We ran r²SCAN+rVV10 on anatase TiO2 with 1 Be for Ti and 1 W for Ti in 8 formula units (lowest arrangement found, stress-free, space group P1, the ideal anatase cell's axes a ≤ b) (remark: not checked against measurements; the cell is polar, so this may be a frozen ferroelectric's response; includes local shifts around the defects) and found that its ionic polarization from formal charges is 12.9 μC/cm².

When the reaction Ti(NH)Br* → TiNBr* + H* on N/Ti-terminated TiN(100) is calculated with harmonic transition-state theory on optB88-vdW//rev-vdW-DF2 (remark: the same calculation in rev-vdW-DF2 missed its lab check on barriers; the barrier may be too low, as DFT didn't follow the whole path), the log10 of the forward rate constant in s⁻¹ (200 °C) is 3.3, the log10 of the forward rate constant in s⁻¹ (300 °C) is 4.9, the log10 of the forward rate constant in s⁻¹ (400 °C) is 6.0 and the log10 of the backward rate constant in s⁻¹ (300 °C, per site at unit coverages) is 11.8.

When gaseous FeBr(CO)4 (name: bromotetracarbonyliron) is calculated with ωB97M-V//ωB97X-D3(BJ) (remark: not checked against measurements), the vertical ionization energy is 8.15 eV.

When an As–P defect pair (AsSi–PSi) in α-quartz silica (charge -1, spin 1/2, about C1 symmetry, nucleus: O with 1 P at 1.45 Å, 2.76 Å from the atom with the most spin) is calculated with DD-PBE0 on HSE06 geometries (remark: this charge is never the stable one), the isotropic ¹⁷O hyperfine coupling a is -50.0 MHz, the axial ¹⁷O hyperfine coupling b (A∥ = a + 2b) is -2.93 MHz, the quadrupole coupling eQVzz/h of ¹⁷O is -4.36 MHz and the net spin on the atom (in its Voronoi cell) is 0.044 electrons.

When Zn on Si's site next to interstitial H in diamond cubic Si (space group Fd-3m) (net spin 1 μB at charge 0 and 0 μB at charge -1) is calculated with HISS, the mass-weighted displacement ΔQ between the charge states (0/-1) is 1.49 amu^½ Å and the largest displacement of an atom between the charge states (0/-1) is 0.11 Å.

We ran r²SCAN with semicore states on an O atom (bonded to 2 In, 1 Ga and 1 Zn at 1.83 to 2.26 Å) in a-InGaZnO<sub>4</sub> model prepared by cooling at 3 K/ps (non-defective cell, melt-quench realization 2) (remark: such values missed their lab check; a learned potential made the glass) and found that its quadrupole coupling C_Q of ¹⁷O is 3.87 MHz.

We ran r²SCAN+rVV10 on AlN (wurtzite), Ca content 12.5% and Sn content 12.5% of cation sites (σ = 0, monodomain, single SQS configuration, Al<sub>36</sub>Ca<sub>6</sub>Sn<sub>6</sub>N<sub>48</sub>) and found that its clamped-ion piezoelectric constant e33 is -0.43 C/m², its internal-strain part of the piezoelectric constant e33 is 1.95 C/m² and its clamped-ion elastic constant C33 is 404 GPa.

When gaseous MoO2HCl (name: chlorohydridodioxomolybdenum) is calculated with ωB97X-D3(BJ), the O-Mo-O angle is 108 degrees.

When the reaction SiIOCH(CH2N(CH3)2)(CH3)* → dmap* + SiI* on Ni-terminated δ-Ni2Si(100) (axes b < a < c) (dmap: 1-dimethylamino-2-propoxide) is calculated with rev-vdW-DF2 (remark: not checked against measurements; a bond is so stretched that an adsorbate may be little more than its pieces), the reaction energy (each species adsorbed separately) is 0.27 eV.

We ran transition-state theory on optB88-vdW//r²SCAN+rVV10 on the reaction [C4H10O3P]H* + Ru(EtCp)(dmpd) → [C4H10O3P]Ru(EtCp)* + Hdmpd (Ru(EtCp)(dmpd) = (2,4-dimethylpentadienyl)(ethylcyclopentadienyl)ruthenium) at a full inhibitor layer of butylphosphonic acid (bound by BuPO3H2 → PC4H10O3* + ½ H2; 5.7 per nm²) on bare Ru(0001) (1.57 nm² cell, gas at 10 Pa) (remark: not checked against measurements; from a constrained structure, not a true saddle; the final products' energy is unknown; the reference layer relaxed to a lower form; with estimated vibrations) and found that its log10 of the net rate per site in s⁻¹, ignoring competing reactions (150 °C) is -75.6, its log10 of the net rate per site in s⁻¹, ignoring competing reactions (250 °C) is -61.4 and its log10 of the net rate per site in s⁻¹, ignoring competing reactions (350 °C) is -51.7.

We ran DFT-r2SCAN on a N–Nb defect pair (NS–NbMo) in 2H-molybdenum disulfide (2H polytype, lattice fixed to experiment, defect charge 0, point group Cs) and found that its mean distance from N to 2 Mo neighbours (for the defect's N) is 1.988 Å and its net spin moment is 0 μB.

We ran rev-vdW-DF2 on the elementary step MoOI<sub>2</sub>* + * → MoOI* + I* on Mo(111) (remark: this method missed its lab check; a bond is so stretched that an adsorbate may be little more than its pieces) and found that its activation barrier from the adsorbed reactant is 0.12 eV.

When antipolar orthorhombic (Pbca) Hf0.5Zr0.5O2 with Y on 3.12% of the cation sites, Ga on 3.12% of the cation sites and compensating vacancies on 1.56% of the O sites (stress-free, one quasi-random Hf15Zr15YGaO63 cell) is calculated with DFT (LDA) (remark: not checked against measurements), the computed band gap (counting any defect levels) is 3.72 eV.

When the isolated neutral S–Re diatomic system (most stable electronic state found, E = 0 for the dissociated atoms) is calculated with scalar-relativistic CCSD(T) (remark: not checked against measurements), the interaction energy (0.9 Å apart) is 202.6 eV.

We ran transition-state theory on r²SCAN+rVV10 on a single Cu adatom on bare wurtzite ZnO(10-10) (remark: this method missed its lab check on barriers; a lower route may have been missed) and found that its rate per path of hopping in the easiest direction (25 °C) is 1.4e+06 s⁻¹, its rate per path of hopping in the easiest direction (100 °C) is 2.7e+07 s⁻¹, its rate per path of hopping in the easiest direction (250 °C) is 7.9e+08 s⁻¹ and its rate per path of hopping in the easiest direction (400 °C) is 5.1e+09 s⁻¹.

We ran rev-vdW-DF2 on a single adatom of Mo on a one-layer-thick WSe<sub>2</sub> sheet (remark: the same calculation in r2SCAN+rVV10 missed its lab check on metal adatoms) and found that its adsorption energy from the free atom (negative if bound) is -0.851 eV.

We ran r²SCAN+rVV10 on the tetragonal polymorph of ZrO<sub>2</sub> (P42/nmc) with 6.25% of its cation sites taken by Ga and 6.25% by Nb (0 GPa, Zr<sub>28</sub>Ga<sub>2</sub>Nb<sub>2</sub>O<sub>64</sub> quasirandom supercell, single configuration) and found that its mean Bader charge of Ga is 2.00 e, its mean Bader charge of Zr is 2.70 e, its mean Bader charge of Nb is 2.87 e and its mean Bader charge of O is -1.33 e.

When Mg on Si's site in zinc-blende GeSi (space group F-43m) is calculated with DFT-r2SCAN (remark: this charge state isn't settled), the Bader charge of the Mg atom (defect charge 0) is 1.50 e.

We ran r²SCAN+rVV10 on single Sn atom on suspended single-layer 1T-PtSe<sub>2</sub> with one V_Se in the top face (activated state for permeation through the membrane) and found that its height above the sheet's mid-plane is 1.12 Å, its Bader charge of Sn is 0.95 e, its Hirshfeld moment of Sn is 0.14 μB, its net spin moment is 2 μB, its shortest Sn-Pt distance is 2.53 Å and its deformation energy of the sheet is 3.25 eV.

We ran r²SCAN+rVV10 on antipolar orthorhombic Pbca HfO<sub>2</sub> with a silicon cation fraction of 6.25% (in-plane lattice fixed to the polar phase's (001) plane at -2% biaxial strain, most stable orientation of this phase, one Hf<sub>30</sub>Si<sub>2</sub>O<sub>64</sub> special quasirandom structure) (remark: not checked against measurements) and found that its shortest edge of the pseudocubic cell is 4.888 Å, its middle edge of the pseudocubic cell is 5.082 Å and its longest edge of the pseudocubic cell is 5.165 Å.

We ran rev-vdW-DF2 on CO adsorbed on bare Ni(111) (coverage 1.20 per nm², intact) and found that its shortest bond from adsorbate C to surface Ni is 1.94 Å.

When one tungsten atom incorporated on the molybdenum sublattice of Mo<sub>3</sub>Si at 1.5 Å below the silicon-terminated (110) face is calculated with rev-vdW-DF2 (remark: this method missed its lab check on pure metals), the substitution energy (W taken from solid W, Mo returned to solid Mo) is 0.31 eV and the segregation energy (from the like site 4.1 Å deep, negative if this site is favored) is -0.04 eV.

We ran r²SCAN+rVV10 on a stack of MoSe2, WSe2 and WSe2 (bottom to top) in AbA CaC BcB stacking (sites lettered from the bottom, anions in capitals, strained to a common lattice) (remark: not checked against measurements) and found that its valence band maximum relative to the vacuum above (at Γ) is -5.094 eV, its share of the valence band maximum on layer 1 from the bottom is 18 %, its share of the valence band maximum on layer 2 from the bottom is 62 %, its share of the valence band maximum on layer 3 from the bottom is 20 %, its conduction band minimum relative to the vacuum above (at K) is -3.876 eV and its share of the conduction band minimum on layer 1 from the bottom is 100 %.

We ran HSE06//r²SCAN+rVV10 on 4H-SiC(0001), with one OH on each top Si atom (remark: an idealized termination; a thin slab's edges, which may be those of its other face) and found that its valence band maximum relative to the vacuum level is -6.28 eV and its conduction band minimum relative to the vacuum level is -2.91 eV.

We ran r²SCAN with a full core hole on an O atom (neighbours In at 2.11 Å (which has 6 O), In at 2.12 Å (6 O), In at 2.21 Å (6 O)) in amorphous In-Ga-Zn oxide (In:Ga:Zn = 5:1:3) (defect-free, quenched sample 1, 1 eV broadening, energy scale calibrated to ZnO's measured peak) (remark: not checked against measurements; a learned potential made the glass) and found that its peak cross-section of the O K-edge absorption (1st of 4 peaks) is 0.92 Mb, its peak cross-section of the O K-edge absorption (2nd of 4 peaks) is 0.74 Mb, its peak cross-section of the O K-edge absorption (3rd of 4 peaks) is 0.41 Mb and its peak cross-section of the O K-edge absorption (4th of 4 peaks) is 0.44 Mb.

We ran B3LYP-D4/C-PCM on aqueous Ge-Si scission with HF<sub>2</sub>⁻ as the etching species (Ge(SiH<sub>3</sub>)(OH)<sub>2</sub>-SiH<sub>3</sub> cluster for SiGe) (adduct-free direct pathway, 1 M etchant, 4 added explicit waters) (remark: this method missed its lab check; ωB97M-V's barriers for Ge and SiGe are far above those from measured etch rates) and found that its Gibbs energy rise at 25 °C (between the two points that set ωB97M-V's barrier) is 133.5 kJ/mol.

When the isolated neutral Be–Ne diatomic system (lowest electronic state obtained, classical binary collision, repulsive part of the potential only, neon on beryllium at rest, incident energy in the lab frame) is calculated with scalar-relativistic r²SCAN (remark: not checked against measurements), the nuclear stopping cross section (at 324 eV) is 171 eV Å², the nuclear stopping cross section (at 972 eV) is 252 eV Å², the nuclear stopping cross section (at 3239 eV) is 275 eV Å² and the nuclear stopping cross section (at 9717 eV) is 260 eV Å².

We ran r²SCAN+rVV10 with HSE06 band edges on an interstitial Co atom (Co<sub>i</sub>) in As1 Ge1 Se1 (space group Pnna, no. 52) (chemical potentials referenced to the elemental phases) (remark: a lower state may be missing; not checked against measurements) and found that its formation energy with Fermi level in mid gap is 1.04 eV and its most stable charge with Fermi level in mid gap is 1 e.

When the reaction O-[C2H6ClSi]* + MoCl5 → O-MoCl4* + [C2H6ClSi]Cl at a full inhibitor layer of dichlorodimethylsilane (bound by SiMe2Cl2 + H* → SiC2H6Cl* + HCl; 3.6 per nm²), less one molecule per cell, on OH-terminated amorphous Al<sub>2</sub>O<sub>3</sub> (7.2 OH nm⁻²) (1.11 nm² supercell) is calculated with r²SCAN+rVV10 (remark: not checked against measurements; one patch of a glass that a learned potential made; the slab has a lower form), the reaction energy (from the separated reactants to the adsorbed products) is -0.89 eV.

When one N atom replacing one O atom in amorphous Ga-Zn oxide (Ga:Zn atomic ratio 1:1) (site: O, original coordination: 2 Ga (1.83, 1.84 Å) + 1 Zn (1.98 Å), Fermi level: CBM, reference states: ½N<sub>2</sub> and ½O<sub>2</sub>) is calculated with DFT-HSE06 (remark: a learned potential made the glass; not checked against measurements, and a related check on crystals missed; a single hole may be bound too weakly; one site in one model), the formation energy (charge 0) is 4.53 eV.

When the gas-phase dissociation ZnEtCl → ZnEt + Cl is calculated with ωB97M-V//ωB97X-D3(BJ) (remark: not checked against measurements), the bond dissociation energy at 0 K is 4.66 eV.

We ran PBEsol ΔSCF on r²SCAN+rVV10 geometries on a C atom (bonded to H and 2 O, and to N of the surface) of intact adsorbed HCOOH on bare AlN(10-10) (coverage 1.08 per nm²) (remark: its lab check passed, but had no case like this; at best metastable, as a reacted form is lower) and found that its core-level C 1s binding energy (from the vacuum level of the adsorbate-free surface, calibrated to one measured line) is 292.60 eV.